Simulation summary

non-crystalline HfO2 with 6.7 surface OH groups per square nanometer, reaction O-H* + HfCp2Cl2 → O-Hf(C5H5)2Cl* + HCl (HfCp2Cl2 = dichlorobis(cyclopentadienyl)hafnium) at a full inhibitor layer of acetylacetone (enol) (bound by Hacac + OH* → C5H7O2* + H2O; 3.3 per nm²), 1.19 nm² cell, gas at 10 Pa | transition-state theory on optB88-vdW//r2SCAN+rVV10 (remark: not checked against measurements; from a constrained structure, not a true saddle; one patch of a glass that a learned potential made; the final products' energy is unknown; with estimated vibrations) | log10 of the net rate per site in s⁻¹ at 150 °C, for this reaction in the absence of competing ones: -32.5 | log10 of the net rate per site in s⁻¹ at 250 °C, for this reaction in the absence of competing ones: -26.4 | log10 of the net rate per site in s⁻¹ at 350 °C, for this reaction in the absence of competing ones: -22.2
Hf(OEt)4 adsorbed on bare Cu2O(111), coverage 0.81 per nm², intact | r2SCAN+rVV10 | deformation energy of the surface: 1.12 eV | E(adsorbate in adsorbed geometry) − E(relaxed free adsorbate): 1.87 eV | interaction energy (E_int) of the distorted fragments, adsorbate and surface: -6.79 eV | change in nonlocal dispersion energy on adsorption: -1.04 eV
amorphous InGaZnO4 with 6.9 OH per nm², reaction O-Si(OEt)3* + H2O → O-Si(OH)(OEt)2* + EtOH (co-reactant's ligand exchange; following O-H* + Si(OEt)4 → O-Si(OEt)3* + EtOH; the grafted Si is bonded to one O of the surface), 1.16 nm² cell | transition-state theory on ωB97M-V//r2SCAN+rVV10 (remark: r2SCAN+rVV10 missed its lab check on barriers; one patch of a glass that a learned potential made; the barrier may be largely the molecule's release from another site) | log10 of the rate constant in s⁻¹ from the adsorbed state at 400 °C: 1.5
HfO2 in the tetragonal P42/nmc structure with Sm replacing 12.5% of the cations, charge-balanced by vacancies on 3.12% of the O sites, stress-free, one quasi-random Hf28Sm4O62 cell | HSE06 on r2SCAN+rVV10 geometries (remark: not checked against measurements; the tetragonal cell is distorted, and is tetragonal only on average; nearer to cubic than to tetragonal; 4f levels left out) | ΔE_HOMO relative to the polar Pca2_1 phase, aligned at the anions: -0.02 eV | conduction band minimum relative to that of the polar Pca21 phase (aligned at the anions): 0.59 eV
thermal atomic layer deposition of iridium on the Ir(111) surface from Ir(EtCp)(cod) followed by CH3OH, doses: 10 Pa for 2 s then 100 Pa for 10 s, with 5 s purges, cod: 1,5-cyclooctadiene | a mean-field microkinetic model on optB88-vdW//rev-vdW-DF2 (worse than guessing on published processes) (remark: this model missed its lab check; the model has no sink for the precursor's carbon, so any that stays limits growth; no growth of Ir, with solid C favoured; that may be false, as this functional puts deposition too far uphill; not yet steady) | net growth per cycle of iridium at a deposition temperature of 100 °C: 0.0062 atoms/nm²
Si adatom on the Si-terminated C54 TiSi2(111) surface, top atoms shifted to the lowest form found in the cut's own cell, with a the shortest axis and c the longest | r2SCAN meta-GGA (remark: this method missed its lab check on pure metals' adatoms; a lower path may exist; the path runs obliquely to this direction) | migration barrier along [-110]: 0.63 eV | Arrhenius activation energy for diffusion (formation + migration) in direction [-110], stoichiometric material at 300 °C: 1.40 eV | diffusion barrier Em perpendicular to [-110]: 0.63 eV | activation energy for diffusion perpendicular to [-110] (formation + migration), stoichiometric crystal at 300 °C: 1.40 eV
gaseous GeMe3(OPh), name: trimethyl(phenoxy)germane | ωB97M-V//ωB97X-D3(BJ) (remark: not checked against measurements; the ion is at best metastable) | AEA: -0.62 eV | anion vertical electron detachment energy (VEDE): 2.13 eV
the gas-phase dissociation SiHClBr⁻ → SiClBr⁻ + H | ωB97M-V//ωB97X-D3(BJ) (remark: not checked against measurements) | dissociation energy D_0: 3.19 eV
adsorbed Ru(CO)4 on Ru(0001) with preadsorbed H at 9.8 atoms/nm², 1.02 nm² cell | RPBE//rev-vdW-DF2 (remark: the same calculation in rev-vdW-DF2 missed its lab check on clean surfaces; it may split as it lands) | adsorption energy (negative values indicate binding): -1.69 eV
wurtzite ZnO [P63mc], N on O's site next to a vacancy of O, charge +2, spin 1/2, about Cs symmetry, nucleus: Zn with 1 N at 1.94 Å and 3 O at 1.98 Å, 1.94 Å from the atom with the most spin | DD-PBE0 on HSE06 geometries | ⁶⁷Zn quadrupolar coupling constant CQ: -13.1 MHz | local spin population from Voronoi analysis: 0.012 electrons
In2O3 in the amorphous phase, O atom (bonded to 3 In; 2.73 Å from the defect) at interstitial H (charge -1; as H on metal; nearest metals In at 1.9 Å, In at 2.0 Å, In at 2.9 Å, In at 3.1 Å and In at 3.1 Å) | r2SCAN meta-GGA (remark: not checked against measurements; a learned potential made the glass; usually not the lowest form at this charge; without the cell's charged background, about 0.2 eV higher per unit of positive charge; with the core hole its sign may differ) | initial-state ΔBE(O 1s) vs. the O mean in the defect-free film: -0.46 eV | initial-state ΔBE(O 1s) vs. the same atom without the defect: -0.01 eV
otherwise hydrogen-covered (0001) face of 4H-SiC with bilayer steps, reaction SiH2Cl* + H* → SiH2* + HCl(g) (elimination from an adsorbed fragment; the group's Cl leaves with the other site's H, and its Si atom bonds to that site) at an atom of a step's edge and a top atom bonded to it (C-SiH2Cl and Si-H), 2.62 nm² cell | transition-state theory on rev-vdW-DF2//r2SCAN+rVV10 (remark: not checked against measurements) | log k (base 10, s⁻¹) relative to the beginning of the reaction pathway, T = 1100 °C: 4.6 | log k (base 10, s⁻¹) relative to the beginning of the reaction pathway, T = 1350 °C: 6.1 | log k (base 10, s⁻¹) relative to the beginning of the reaction pathway, T = 1600 °C: 7.2
α-cristobalite SiO2(101) with 4.9 single Si-OH groups per nm², reaction O-Hf(OEt)3* → O-Hf(OH)(OEt)2* + CH2=CH2 (alkene elimination; following O-H* + Hf(OEt)4 → O-Hf(OEt)3* + EtOH; the grafted Hf is bonded to one O and one OH of the surface), 1.63 nm² cell | r2SCAN+rVV10 (remark: not checked against measurements) | net reaction energy to the desorbed, separated products: 0.95 eV | reaction energy to separated products at the most favorable site found: 0.87 eV | ΔE_rxn (adsorbed products, before desorption): 0.62 eV | desorption energy of the volatile product: 0.32 eV
Zn_Nb defect 0.7 Å beneath the Si-terminated (10-12) surface of NbSi2 | r2SCAN+rVV10 on rescaled rev-vdW-DF2 geometries (remark: the same calculation in rev-vdW-DF2 missed its lab check on pure metals) | energy to replace one niobium atom with zinc using the elemental solids as reservoirs: 1.85 eV | ΔE_seg (this site minus the equivalent site at 4.1 Å depth): -2.07 eV
TiN(111), with a full layer of O in the places of the next N, after adsorbing 3.2 Cl per nm², reaction Cl(g) → Cl(surface), 0.93 nm² cell | r2SCAN+rVV10 (remark: not checked against measurements; a rebuilt layer, which a real surface needn't reach) | mean ΔE_rxn from zero up to this coverage: -3.48 eV
interstitial O in a stack of amorphous SiO2 between Mo(110) electrodes with 1.8 more O per nm², 7.3 Å from the electrode's outer plane at interface 1, in the amorphous SiO2, 8.9×10¹³ per cm² | r2SCAN meta-GGA (remark: one site in one model; includes another atom's leaving its site; only metastable here; a level is partly filled, so the charge isn't a whole one) | Bader charge transfer from defect to electrode, in electrons gained by the electrode: -0.52 | qB(O), the net Bader charge: -1.15 e